{"compound": "NbNSe", "space_group": "No. 198", "method": "r2SCANh", "total magnetic moment per atom [Bohr magnetons per atom]": 0.00}